Simulation summary

Ca3VI8 (R-3m) was studied in r2SCAN+U+rVV10, where its formation energy from the elements equals -1.56 eV atom⁻¹.

Na2LaSbS4 (Imma) was studied in r2SCAN, where its formation energy from the elements equals -1.44 eV atom⁻¹.